| crystal | space group | system | method | remark | result |
|---|---|---|---|---|---|
| gas-phase reaction SiH3CH2CHCH2 → CH3CHCH2 + SiH2 | - | - | PBE0-D3(BJ) | not checked against measurements | ΔH$_{rxn}$ at 298 K 236.6 kJ/mol; reaction entropy change, ΔS$_r$, at 298 K and 1 bar 149 J/(mol K) |
| diamond cubic Si | - | migration of the Na interstitial, path: the lowest for long-range travel, charge +1 | PBEsol | the same calculation in r2SCAN missed its lab check | lowest eigenvalue of the saddle-point elastic dipole tensor relative to the orientation-averaged ground state (positive for lattice expansion) -4.9 eV; second-largest eigenvalue of the migration dipole tensor P$_{sad}$ − ⟨P$_{gs}$⟩, ground state averaged over its orientations, positive sign for dilation 5.3 eV; largest principal value of the saddle-point elastic dipole tensor relative to the orientationally averaged ground-state dipole tensor (positive for lattice expansion) 5.3 eV |
| diffusion of C in bulk bcc W | - | - | PBEsol | the same calculation in r2SCAN missed its lab check | excess energy of C on a substitutional site over the most favorable C configuration there 1.27 eV; energy of interstitial C above the most favourable C configuration there 0.00 eV |
| Cu(111) (clean surface) | - | reaction Et2S → C2H5S* + C2H5* (Et2S = diethyl sulfide), 0.88 nm² periodic slab model | r2SCAN+rVV10 | this method missed its lab check on barriers; a structure isn't fully relaxed | barrier height measured from the adsorbed state 1.42 eV; transition-state level, with the zero of energy at the separated reactants 0.16 eV |
| Rh(cod)Cp adsorbed on Rh(111) | - | cod: 1,5-cyclooctadiene | RPBE//rev-vdW-DF2 | the same calculation in rev-vdW-DF2 missed its lab check | formation energy (against Rh(cod)Cp(g)) 0.18 eV; formation energy, ΔE$_{form}$, using solid Rh, CH$_4$ gas and H$_2$ gas as references 16.02 eV |
| aqueous cleavage of the Si-O bond of Si(OSi(OH)3)F2-OSi(OH)3 (a cluster model of SiO2) by OH⁻ | - | extra explicit waters: 3, etchant: 1 M, mechanism: associative | PBE0-D3(BJ)/SMD//B3LYP-D4 | this method missed its lab check | Gibbs free energy of the reactant complex relative to the separated reactants at 25 °C -51.2 kJ/mol; ΔG‡(TS1) vs. separated reactants (Si–O formation + H transfer, 25 °C) -28.1 kJ/mol; relative Gibbs energy of the intermediate adduct (25 °C, separated reactants taken as zero) -60.8 kJ/mol; ΔG$_{TS2}$ relative to the free reactants (Si-O breaking, T = 25 °C) -11.8 kJ/mol; free energy of the product complex with respect to the isolated reactants at 25 °C -47.2 kJ/mol |
| α-cristobalite SiO2(101) with 4.9 F per nm² | - | etch step (*O)3SiF + HF(g) + H2O(g) → (*O)2SiF2 + *OH + H2O(g) (HF breaking the Si-O back bond, with H2O as the proton's relay), 1.63 nm² cell | transition-state theory on HSE06-D3(BJ)//r2SCAN+rVV10 | r2SCAN+rVV10 missed its lab check on barriers; a lower path may exist | base-10 logarithm of the first-order rate constant in s⁻¹ for reaction of the adsorbed reactant at 25 °C -5.6; base-10 logarithm of the first-order rate constant in s⁻¹ for reaction of the adsorbed reactant at 250 °C 1.5; base-10 logarithm of the first-order rate constant in s⁻¹ for reaction of the adsorbed reactant at 600 °C 5.1 |
| reaction Ru(acac)2(CO)2* → Ru(CH3C(O)CHC(CH2)O)(acac)(CO)2* + H* on Ru(0001) precovered with 15.7 Si per nm² | - | 1.59 nm² cell, acac: acetylacetonate | RPBE//rev-vdW-DF2 | an adsorbed state may be short-lived; the search may have missed a lower arrangement of the layer; the barrier may be too low, as DFT didn't follow the whole path | E$_a$,rev (from separately adsorbed products) 1.74 eV |
| gaseous i-C3F7CN⁻ | - | doublet, much stretched, anion of: heptafluoroisobutyronitrile | ωB97X-D3(BJ) | - | shortest C–F interatomic distance 1.342 Å; shortest C-C distance 1.409 Å; shortest C–N interatomic distance 1.158 Å |
| gas-phase ion-pair formation e⁻ + SnMe(OH)3 → SnMe(OH)2⁺ + OH⁻ + e⁻ | - | - | PBE0-D3(BJ)//ωB97X-D3(BJ) | not checked against measurements | 0 K thermochemical threshold energy 9.40 eV |
| Ru_i in amorphous Si$_2$N$_2$O | - | q = +3 e, Fermi level in mid-gap, arithmetic mean over the global-minimum sites of the cells | DD-PBE0 on r2SCAN geometries | not checked against measurements; a learned potential made the glass; the guest binds to a flaw of the glass in some cells | solution energy relative to a free ruthenium atom 2.00 eV |
| Al on Hf's site in a stack of monoclinic HfO$_2$(001) between TaN(001) electrodes | - | monoclinic HfO$_2$ region, 8.8 Å away from the last atomic plane of the electrode at interface 2, bonded to 7×O, 7.5×10¹³ cm⁻² | r2SCAN | one site in one model; another charge is nearly as low | electron transfer to the electrode from the defect (QTAIM/Bader), number of electrons 0.06; net Bader charge of the Al atom 2.59 e; nearest-neighbor distance of the Al atom, to O 1.85 Å |
| the reaction Mo(Cp)* → Mo* + (Cp)* on Mo(110) | - | - | optB88-vdW//rev-vdW-DF2 | this method puts whole depositions too far uphill | ΔE$_{rxn}$ (species adsorbed separately) -0.07 eV |
| gas-phase dissociative electron attachment e⁻ + SnMe3(dmae) → SnMe3⁻ + dmae | - | dmae: 2-dimethylaminoethoxo | PBE0-D3(BJ)//ωB97X-D3(BJ) | not checked against measurements | 0 K thermochemical threshold energy 1.86 eV |
| 2D heterojunction of monolayer SnSe$_2$ and polar α-In$_2$Se$_3$-structured monolayer Ga$_2$Se$_3$ | - | commensurate 1×1/1×1 heterobilayer, strain applied to the polar layer, whose dipole points at SnSe$_2$ on its 4-fold coordinated face | rev-vdW-DF2 with spin-orbit coupling | not checked against measurements; rough, as the gap is nearly or fully closed | valence band maximum at 0.29 of the way from Γ to M relative to the upper vacuum level -5.451 eV; VBM weight on layer 1 from the bottom 100 %; VBM weight on layer 2 from the bottom 0.00 %; E$_{CBM}$(M) − E$_{vac}$ (top side) -5.443 eV; fraction of the CBM probability density in layer 1 from the bottom 7 %; fraction of the CBM probability density in layer 2 from the bottom 93 % |
| the reaction CCHCHCCHC* → CCHCHC* + CHC* on Si-terminated C54-TiSi2(111) | - | - | rev-vdW-DF2 | not checked against measurements; the surface itself rearranges | ΔE$_{rxn}$ (species adsorbed separately) 0.71 eV |
| gas-phase dissociation InH2(SMe) → InH(SMe) + H | - | - | CCSD(T)//ωB97X-D3(BJ) | not checked against measurements | bond dissociation energy at 0 K 2.99 eV |
| an extra Y atom in amorphous Al2O3 | - | Fermi level at mid-gap | r2SCAN | not checked against measurements; a learned potential made the glass | equilibrium charge state 3 e |
| a-InGaZnO (In:Ga:Zn = 1:1:2) | - | O atom (neighbours Ga at 1.81 Å (which has 4 O), Zn at 2.04 Å (4 O), Zn at 2.14 Å (4 O), In at 2.15 Å (6 O); 2.49 Å from the defect) at interstitial H (charge -1; as H on metal; nearest metals Zn at 1.7 Å, Zn at 1.7 Å, Ga at 2.5 Å, Zn at 3.0 Å and Ga at 3.2 Å) | LAK on r2SCAN geometries | such values missed their lab check; a learned potential made the glass; usually not the lowest form at this charge; the sign means little, as η is near 1 | ¹⁷O quadrupolar coupling constant C_Q 3.80 MHz; quadrupole asymmetry parameter η 0.99 |
| SiH$_3$CH$_2$CHCH$_2$ adsorbate on the Ni/Si-terminated NiSi(111) facet | - | - | detailed balance with unit sticking on r2SCAN+rVV10//rev-vdW-DF2 | the same calculation in rev-vdW-DF2 missed its lab check on binding energies; some starts fell apart, so it may be short-lived | base-10 logarithm of the desorption rate constant in s⁻¹ at 200 °C -1.8; base-10 logarithm of the desorption rate constant in s⁻¹ at 300 °C 1.8; base-10 logarithm of the desorption rate constant in s⁻¹ at 400 °C 4.2 |
| amorphous In-Zn mixed oxide with a molar In-to-Zn ratio of 1:1 | - | O atom (bonded to 4 In; 3.07 Å from the defect) at interstitial H (charge -1; as a hydroxyl; nearest metals In at 2.3 Å, In at 2.7 Å, Zn at 2.8 Å, In at 2.8 Å and Zn at 3.0 Å) | LAK on r2SCAN geometries | such values missed their lab check; a learned potential made the glass; it may ionize in a larger cell; metals trap two of the electrons, and in HSE06 such forms are almost never as stable as charge +1; includes a lasting rearrangement of the glass | ¹⁷O quadrupolar coupling constant C_Q -1.95 MHz |
| tetragonal polymorph of HfO$_2$ (P42/nmc) with 6.25% of its cation sites taken by Al and 6.25% by Ta | - | -2% biaxial strain relative to the polar phase's (001) plane, lowest-energy orientation for this phase, one Hf$_{28}$Al$_2$Ta$_2$O$_{64}$ SQS cell | r2SCAN+rVV10 | the tetragonal cell is distorted, and is tetragonal only on average | effective coordination number (ECN) of O 3.1; average first-shell bond length of O 2.081 Å |
| isolated neutral Co–Ag atom pair | - | lowest-energy state found, with respect to the isolated atoms | scalar-relativistic ωB97M-V | not checked against measurements | two-body interaction energy at 1.3 Å separation 35.77 eV; two-body interaction energy at 1.4 Å separation 23.20 eV; two-body interaction energy at 1.5 Å separation 14.83 eV; two-body interaction energy at 1.6 Å separation 9.223 eV; two-body interaction energy at 1.8 Å separation 2.855 eV; two-body interaction energy at 2 Å separation 0.156 eV |
| clean TiN(100) | - | reaction Ru(tmm)(CO)3 → Ru(tmm)(CO)2* + CO* (Ru(tmm)(CO)3 = tricarbonyl(trimethylenemethane)ruthenium) at a full inhibitor layer of N,N-dimethylaniline (bound by PhNMe2 → C8H10N* + ½ H2; 2.2 per nm²), less one molecule per cell,, 1.78 nm² periodic slab model | rev-vdW-DF2//r2SCAN+rVV10 | not checked against measurements; its electronic state is in doubt | transition-state level, with the zero of energy at the separated reactants -0.36 eV; barrier height measured from the adsorbed state 0.45 eV; shift of the transition-state energy by the inhibitor, inhibited less uninhibited surface, each at its best site -0.06 eV; reaction energy before product desorption, relative to the separated reactants -0.47 eV |
| ZrO$_2$ (polar orthorhombic, No. 29) doped with Lu and Nb on 6.25% and 6.25% of the cation sites respectively | - | all stresses relaxed to zero, one SQS model Zr$_{28}$Lu$_2$Nb$_2$O$_{64}$, homogeneous (not domain-wall) switching with polar and spacer layers swapped | r2SCAN | the same calculation in r2SCAN+rVV10 missed its lab check; another path to the same state is lower; real films switch at far lower fields | intrinsic coercive field from max. dE/dP along the path, forward switching 11.4 MV/cm; ideal coercive field from the steepest point of the switching energy profile, backward 11.7 MV/cm |
| splitting of a free GeClI molecule into neutral GeCl and I fragments | - | - | PBE0-D3(BJ)//ωB97X-D3(BJ) | not checked against measurements | bond dissociation energy at 0 K 2.83 eV |
| gas-phase reaction MnCp(CO)2(PH3) → MnCp(CO)(PH3) + CO | - | - | a collision-limit estimate on ωB97M-V//PBE0-D3(BJ) | not checked against measurements; unsure, as CCSD(T) disagrees | upper-limit estimate of log10(k$_∞$ / s⁻¹) at T = 200 °C 0.6; upper-limit estimate of log10(k$_∞$ / s⁻¹) at T = 300 °C 3.8; upper-limit estimate of log10(k$_∞$ / s⁻¹) at T = 400 °C 6.0 |
| a-InGaZnO (In:Ga:Zn = 2:1:1) | - | O atom (bonded to 3 In; 2.65 Å from the defect) at interstitial H (charge -1; as a hydroxyl; nearest metals Ga at 2.3 Å, Zn at 2.5 Å, In at 2.7 Å, In at 2.8 Å and Zn at 2.8 Å) | LAK on r2SCAN geometries | such values missed their lab check; a learned potential made the glass; it may ionize in a larger cell; metals trap two of the electrons, and in HSE06 such forms are almost never as stable as charge +1; includes a lasting rearrangement of the glass | ¹⁷O quadrupolar coupling constant C_Q 4.08 MHz |
| V_O filled by two H in amorphous In-Zn-O, In:Zn = 5:1 | - | mean over sites, Fermi level at the conduction band minimum, against ½O$_2$ and ½H$_2$ | HSE06 | a learned potential made the glass; not checked against measurements | formation energy of the defect in the +2 charge state 1.16 eV; formation energy of the defect in the 0 charge state 3.59 eV |
| gaseous Fe(chd)(CO)2 | - | name: dicarbonyl(1,3-cyclohexadiene)iron | ωB97M-V//ωB97X-D3(BJ) | the triplet is spin-contaminated, so the true gap may differ much; a ground state's spin is unsure | triplet energy relative to the singlet (without ZPE) 0.03 eV |
| HfZrO4 | Pc | C on O's site next to a vacancy of O, polar orthorhombic phase, Hf and Zr in alternate (001) planes, charge +3, spin 1/2, on the O site with 1 Hf and 2 Zr at a mean 2.11 Å and the O site with 2 Hf and 1 Zr at a mean 2.11 Å, about C1 symmetry, nucleus: Zr with 6 O at 2.04 to 2.28 Å and 1 C at 2.27 Å, 2.27 Å from the atom with the most spin | HSE06 | the isotropic part lacks core polarization | anisotropic component (A∥ − A$_{iso}$)/2 of the ⁹¹Zr hyperfine tensor -7.03 MHz |
| electron-induced heterolysis Cr(PF$_3$)$_3$ → Cr(PF$_3$)$_2$⁺ + PF$_3$⁻ in the gas phase | - | - | ωB97M-V//ωB97X-D3(BJ) | not checked against measurements; a ground state's spin is unsure | 0 K thermochemical threshold energy 6.77 eV |